According to scalar-relativistic r²SCAN, an isolated system of one neutral helium atom and one neutral bismuth atom (lowest-energy state found, ratio of the interatomic potential to the unscreened nuclear repulsion) (remark: not checked against measurements; lacks spin-orbit coupling, which matters here) has a screening function (3.25 Å apart) of 6.26e-05.
At the scalar-relativistic r²SCAN level, an isolated system of one neutral sodium atom and one neutral calcium atom (lowest-energy state found, ratio of the interatomic potential to the unscreened nuclear repulsion) (remark: not checked against measurements) shows a screening function (0.125 Å apart) of 0.434, a screening function (0.15 Å apart) of 0.381, a screening function (0.2 Å apart) of 0.294, a screening function (0.25 Å apart) of 0.230, a screening function (0.3 Å apart) of 0.186 and a screening function (0.35 Å apart) of 0.155.
At the scalar-relativistic r²SCAN level, an isolated pair of neutral Sr and Ir atoms (lowest electronic state found, the interaction energy over the bare nuclei's repulsion) (remark: not checked against measurements; lacks spin-orbit coupling, which matters here) shows a screening function (1.8 Å apart) of 4.78e-05, a screening function (2 Å apart) of -7.56e-05 and a screening function (2.2 Å apart) of -0.000144.
At the scalar-relativistic r²SCAN level, an isolated system of one neutral beryllium atom and one neutral neon atom (lowest-energy state found, ratio of the interatomic potential to the unscreened nuclear repulsion) (remark: not checked against measurements) shows a screening function (2 Å apart) of 0.00207, a screening function (2.2 Å apart) of 0.00146, a screening function (2.4 Å apart) of 0.000970, a screening function (2.6 Å apart) of 0.000608, a screening function (2.8 Å apart) of 0.000361 and a screening function (3 Å apart) of 0.000200.
At the scalar-relativistic r²SCAN level, an isolated system of one neutral hydrogen atom and one neutral gold atom (lowest-energy state found, ratio of the interatomic potential to the unscreened nuclear repulsion) (remark: not checked against measurements) shows a screening function (0.3 Å apart) of 0.138, a screening function (0.35 Å apart) of 0.111, a screening function (0.4 Å apart) of 0.0896, a screening function (0.45 Å apart) of 0.0723, a screening function (0.5 Å apart) of 0.0582 and a screening function (0.6 Å apart) of 0.0376.
According to scalar-relativistic r²SCAN, an isolated pair of neutral Kr and Hf atoms (lowest electronic state found, the interaction energy over the bare nuclei's repulsion) (remark: not checked against measurements; lacks spin-orbit coupling, which matters here) has a screening function (1.1 Å apart) of 0.00418, a screening function (1.2 Å apart) of 0.00305, a screening function (1.3 Å apart) of 0.00222, a screening function (1.4 Å apart) of 0.00163, a screening function (1.5 Å apart) of 0.00120 and a screening function (1.6 Å apart) of 0.000885.
According to scalar-relativistic r²SCAN, an isolated system of one neutral krypton atom and one neutral antimony atom (lowest-energy state found, ratio of the interatomic potential to the unscreened nuclear repulsion) (remark: not checked against measurements) has a screening function (1.3 Å apart) of 0.00358, a screening function (1.4 Å apart) of 0.00269, a screening function (1.5 Å apart) of 0.00201, a screening function (1.6 Å apart) of 0.00150, a screening function (1.8 Å apart) of 0.000838 and a screening function (2 Å apart) of 0.000479.
At the scalar-relativistic r²SCAN level, an isolated system of one neutral chlorine atom and one neutral krypton atom (lowest-energy state found, ratio of the interatomic potential to the unscreened nuclear repulsion) (remark: not checked against measurements) shows a screening function (1.1 Å apart) of 0.0104, a screening function (1.2 Å apart) of 0.00754, a screening function (1.3 Å apart) of 0.00551, a screening function (1.4 Å apart) of 0.00409, a screening function (1.5 Å apart) of 0.00311 and a screening function (1.6 Å apart) of 0.00232.
At the scalar-relativistic r²SCAN level, an isolated system of one neutral nitrogen atom and one neutral phosphorus atom (lowest-energy state found, ratio of the interatomic potential to the unscreened nuclear repulsion) (remark: not checked against measurements) shows a screening function (0.35 Å apart) of 0.174, a screening function (0.4 Å apart) of 0.141, a screening function (0.45 Å apart) of 0.115, a screening function (0.5 Å apart) of 0.0954, a screening function (0.6 Å apart) of 0.0686 and a screening function (0.7 Å apart) of 0.0512.
At the scalar-relativistic r²SCAN level, an isolated system of one neutral arsenic atom and one neutral iodine atom (lowest-energy state found, ratio of the interatomic potential to the unscreened nuclear repulsion) (remark: not checked against measurements) shows a screening function (1.3 Å apart) of 0.00310, a screening function (1.4 Å apart) of 0.00223, a screening function (1.5 Å apart) of 0.00157, a screening function (1.6 Å apart) of 0.00106, a screening function (1.8 Å apart) of 0.000392 and a screening function (2 Å apart) of 2.78e-05.
At the scalar-relativistic r²SCAN level, an isolated pair of neutral C and I atoms (lowest electronic state found, the interaction energy over the bare nuclei's repulsion) (remark: not checked against measurements) shows a screening function (0.2 Å apart) of 0.264, a screening function (0.25 Å apart) of 0.205, a screening function (0.3 Å apart) of 0.162, a screening function (0.35 Å apart) of 0.132, a screening function (0.4 Å apart) of 0.109 and a screening function (0.45 Å apart) of 0.0910.
At the scalar-relativistic r²SCAN level, an isolated system of one neutral indium atom and one neutral bismuth atom (lowest-energy state found, ratio of the interatomic potential to the unscreened nuclear repulsion) (remark: not checked against measurements) shows a screening function (0.4 Å apart) of 0.0604, a screening function (0.45 Å apart) of 0.0477, a screening function (0.5 Å apart) of 0.0386, a screening function (0.6 Å apart) of 0.0262, a screening function (0.7 Å apart) of 0.0178 and a screening function (0.8 Å apart) of 0.0122.
According to scalar-relativistic r²SCAN, an isolated pair of neutral Ni and Tl atoms (lowest electronic state found, the interaction energy over the bare nuclei's repulsion) (remark: not checked against measurements; lacks spin-orbit coupling, which matters here) has a screening function (1.6 Å apart) of 0.000543, a screening function (1.8 Å apart) of 0.000175, a screening function (2 Å apart) of 9.03e-07 and a screening function (2.2 Å apart) of -0.000102.
According to scalar-relativistic r²SCAN, an isolated pair of neutral Mg and I atoms (lowest electronic state found, the interaction energy over the bare nuclei's repulsion) (remark: not checked against measurements) has a screening function (1.1 Å apart) of 0.00899, a screening function (1.2 Å apart) of 0.00676, a screening function (1.3 Å apart) of 0.00512, a screening function (1.4 Å apart) of 0.00386, a screening function (1.5 Å apart) of 0.00285 and a screening function (1.6 Å apart) of 0.00202.
At the scalar-relativistic r²SCAN level, an isolated system of one neutral technetium atom and one neutral mercury atom (lowest-energy state found, ratio of the interatomic potential to the unscreened nuclear repulsion) (remark: not checked against measurements; r2SCAN's free Tc atom has a configuration that isn't the lowest in CCSD(T)) shows a screening function (1.1 Å apart) of 0.00387, a screening function (1.2 Å apart) of 0.00275, a screening function (1.3 Å apart) of 0.00198, a screening function (1.4 Å apart) of 0.00143, a screening function (1.5 Å apart) of 0.00105 and a screening function (1.6 Å apart) of 0.000752.
At the scalar-relativistic r²SCAN level, an isolated system of one neutral germanium atom and one neutral lead atom (lowest-energy state found, ratio of the interatomic potential to the unscreened nuclear repulsion) (remark: not checked against measurements) shows a screening function (0.35 Å apart) of 0.0839, a screening function (0.4 Å apart) of 0.0662, a screening function (0.45 Å apart) of 0.0527, a screening function (0.5 Å apart) of 0.0418, a screening function (0.6 Å apart) of 0.0266 and a screening function (0.7 Å apart) of 0.0178.